Simulation summary

* reaction W(CH3C(CH2)(CH3)N)((CH3)3CN)(N(CH3)2)2* → W((CH3)3CN)(N(CH3)2)2* + CH3C(CH2)(CH3)N* on W(110): optB88-vdW//rev-vdW-DF2 (remark: this method puts whole depositions too far uphill) ΔE_rxn (species adsorbed separately) -1.18 eV
* CH₃CH₂CHC* dissociation to CH₂CH₂CHC* + H* at the (0001) surface of ruthenium: rev-vdW-DF2 (remark: not checked against measurements) ΔE_rxn (species adsorbed separately) -0.15 eV
* reaction Me-amd* → CH3NC(CH2)NCH3* + H* on Si-terminated IrSi(011) (axes b < a < c), Me-amd: N,N'-dimethylacetamidinate: RPBE//rev-vdW-DF2 (remark: not checked against measurements) ΔE_rxn (species adsorbed separately) 1.13 eV
* reaction Ni(cyclo[CCHCHCHCH])* → Ni* + cyclo[CCHCHCHCH]* on Ni-terminated δ-Ni2Si(100) (axes b < a < c): rev-vdW-DF2 (remark: this method puts whole depositions too far uphill) ΔE_rxn (species adsorbed separately) 0.41 eV
* Ta₂O₅ in non-crystalline form, reaction Ta-O + HF → Ta-F + H-O of one molecule with one Ta-O bond, single 2.06 Å bond picked for low TS energy, attacked Ta 5-fold coordinated by O, leaving O 2-fold coordinated by Ta, bond angle at that O 139°: PBE0-D3(BJ) on r2SCAN+rVV10 geometries (remark: the same calculation in r2SCAN+rVV10 missed its lab check on reaction energies; a learned potential made the glass; other bonds change too; the search is unsure in glasses with a metal; the attacked bond doesn't fully break) ΔE_r with respect to the isolated gas molecule and the empty glass host (exothermic if < 0) -0.57 eV
* elementary step CH₂CHCH* + * → CHCHCH* + H* on CoSi₂(111) with Si termination: rev-vdW-DF2 (remark: not checked against measurements) ΔE_rxn (species adsorbed separately) 0.10 eV
* reaction Zn(C2H5)(dmap)* → Zn(dmap)* + C2H5* on Cu(111), dmap: 1-dimethylamino-2-propoxide: r2SCAN+rVV10//rev-vdW-DF2 (remark: this method puts whole depositions too far uphill) ΔE_rxn (species adsorbed separately) -0.05 eV
* amorphous HfO₂ with 6.7 OH/nm², reaction O-H* + HfCl4 → O-HfCl3* + HCl at a full inhibitor layer of butylamine (bound by BuNH2 + OH* → C4H10N* + H2O; 4.2 per nm²), less one molecule per cell,, surface cell area 1.19 nm²: optB88-vdW//r2SCAN+rVV10 (remark: not checked against measurements; one patch of a glass that a learned potential made) reaction energy from the separated reactants to the adsorbed products -0.99 eV
* Si(100)-(2×1), with one Cl on each dimer atom, etch step (*Ge)2SiCl2 → the surface without it + SiCl2(g) (SiCl2 leaving; once the site has reacted with 1 Cl2; Ge in place of two of the site's Si neighbours), 1.18 nm² cell: RPBE//r2SCAN+rVV10 (remark: r2SCAN+rVV10 missed its lab check on desorption; includes the strain of a crowded layer) ΔE_rxn including desorption of the products -0.77 eV, energy of the desorbed gaseous product relative to its adsorbed state -0.26 eV
* amorphous SiO₂ with 4.1 OH/nm², reaction Ru(PhEt)(Et-chd) → Ru(PhEt)* + Et-chd (Ru(PhEt)(Et-chd) = (1-ethyl-1,4-cyclohexadiene)(ethylbenzene)ruthenium) at a full inhibitor layer of bis(dimethylamino)dimethylsilane (bound by SiMe2(NMe2)2 + H* → SiC4H12N* + C2H7N; 2.1 per nm²), less one molecule per cell,, surface cell area 1.45 nm²: rev-vdW-DF2//r2SCAN+rVV10 (remark: not checked against measurements; one patch of a glass that a learned potential made; other bonds change too; the reference layer relaxed to a lower form; the slab has a lower form) reaction energy from the separated reactants to the adsorbed products 1.07 eV, reaction energy to the fully separated products, referenced to the separated reactants 2.53 eV
* *Co(CH₂CCH₂) → *Co + *CH₂CCH₂ on Co(0001): RPBE//rev-vdW-DF2 (remark: this method puts whole depositions too far uphill; the program warned about an electronic state) ΔE_rxn (species adsorbed separately) 0.12 eV
* reaction Mo((CH3)3CNH)(NH3)* → Mo((CH3)3CN)(NH3)* + H* on Mo/N-terminated β-Mo2N(001): RPBE//rev-vdW-DF2 (remark: this method puts whole depositions too far uphill) ΔE_rxn (species adsorbed separately) -0.02 eV
* unpassivated Ir(111) surface, reaction Co(C5H5)(CO)* → Co(C5H5)* + CO* (further dissociation; following CoCp(CO)2 → Co(C5H5)(CO)* + CO*; the grafted Co is bonded to three Ir of the surface), 1.02 nm² supercell: r2SCAN+rVV10 (remark: not checked against measurements; a structure isn't fully relaxed; other bonds change too; the initial surface has a lower form) reaction energy (negative = exothermic) -0.80 eV
* the reaction Al(N(CH3)2)(CH3)2* → Al(CH3)2* + N(CH3)2* on Al/Sc-terminated Al3Sc(111): r2SCAN+rVV10//rev-vdW-DF2 (remark: this method puts whole depositions too far uphill) ΔE_rxn (species adsorbed separately) 0.21 eV
* AlN(0001) with three NH₂ and one NH₃ per four surface Al atoms, reaction N-H* + MoOF4 → N-MoF4(OH)*, surface cell area 1.00 nm²: rev-vdW-DF2//r2SCAN+rVV10 (remark: not checked against measurements; other bonds change too; the polar slab has an unscreened field) annealed-surface reaction energy, separated reactants to adsorbed products -0.96 eV
* C₂H₅* dissociation to C₂H₄* + H* at the (111) surface of rhodium: rev-vdW-DF2 (remark: not checked against measurements) ΔE_rxn (species adsorbed separately) -0.37 eV
* reaction TaBr₂* + H* → TaBr* + HBr* on Si-terminated TaSi₂(10-12): r2SCAN+rVV10//rev-vdW-DF2 (remark: this method puts whole depositions too far uphill) ΔE_rxn (species adsorbed separately) 1.58 eV
* amorphous Si3N4 with 4.3 NH2 and 4.3 NH per nm², carrying the product of RuO4 → RuO4* (with new covalent bonds), reaction RuO2(μ-O)2* + H2 → RuHO(OH)(μ-O)2*, surface cell area 1.16 nm²: HSE06-D3(BJ)//r2SCAN+rVV10 (remark: not checked against measurements; its edge-sharing tetrahedra may be unusually reactive; one patch of a glass that a learned potential made; the precursor's own reaction is doubtful; the slab has a lower form) annealed-surface reaction energy, separated reactants to adsorbed products -0.19 eV
* surface reaction CH₃I* → CH₃* + I* on the Si-terminated PtSi(011) surface (axes b < a < c): r2SCAN+rVV10//rev-vdW-DF2 (remark: not checked against measurements) ΔE_rxn (species adsorbed separately) -2.60 eV
* the reaction C2H5* → CH3* + CH2* on Sc/Si-terminated ScSi(010) (axes c < a < b): optB88-vdW//rev-vdW-DF2 (remark: not checked against measurements; the program warned about an electronic state) ΔE_rxn (species adsorbed separately) 0.60 eV
* elementary step CH₃CH(CH₃)NCCH₂* + * → CH₃C(CH₃)NCCH₂* + H* on NiSi₂(111) with Si termination: RPBE//rev-vdW-DF2 (remark: not checked against measurements) ΔE_rxn (species adsorbed separately) 0.49 eV
* dissociation of adsorbed CNH₂ into adsorbed CNH and H on the N/Ti-terminated TiN(100) surface: RPBE//rev-vdW-DF2 (remark: not checked against measurements) ΔE_rxn (species adsorbed separately) 0.28 eV
* bare (111) facet of bixbyite-structured Y₂O₃, etch step HF(g) → F (on 3 Y) + H (on 1 O) (HF splitting its H-F bond, starting over Y and O), 1.94 nm² supercell: r2SCAN+rVV10 (remark: not checked against measurements) reaction energy referenced to the separated reactants -3.07 eV
* Si₃H₈* + F* → SiH₃SiH₂SiH₂* + HF* on Si-terminated RhSi(011) (MnP-type, b < a < c): RPBE//rev-vdW-DF2 (remark: not checked against measurements) ΔE_rxn (species adsorbed separately) 0.44 eV